We ran rev-vdW-DF2 on TaF₃* + NH₂* formation from Ta(NH₂)F₃* on the (10-11) plane of ε-TaN with a terminating N layer and found that its breaking Ta-N bond distance at the TS is 3.28 Å, its rigid-slab imaginary frequency at the first-order saddle point, given as a positive number is 134 cm⁻¹, its q_Bader(ads) at the TS is -0.53 e and its ZPE correction to Ea,fwd is -0.06 eV.